Computed values

We ran DFT-HSE06 on triclinic NaAgIn<sub>2</sub>Se<sub>3</sub>Te in P1, no. 1 (remark: doubtful: the cell and its end members may not have kept one structure) and found that its mixing energy relative to Ag<sub>2</sub>In<sub>2</sub>Se<sub>3</sub>Te and Na<sub>2</sub>In<sub>2</sub>Se<sub>3</sub>Te in the C2 structure is 7.782 meV per atom.